With r2SCAN with HSE06 band edges, we obtain for a Pt dopant on a B site in cubic boron arsenide [F-43m] (in the growth that favours it most, with chemical potentials relative to the elements of -1.77 eV for Pt and -0.24 eV for B) (remark: not checked against measurements) a charge-state +2 formation energy (E_F at the VB maximum) of 4.10 eV, a charge-state +1 formation energy (E_F at the VB maximum) of 3.71 eV, a charge-state 0 formation energy (E_F at the VB maximum) of 4.35 eV, a charge-state -1 formation energy (E_F at the VB maximum) of 5.64 eV, a charge-state -2 formation energy (E_F at the VB maximum) of 7.98 eV and a defect formation energy at mid-gap of 4.35 eV.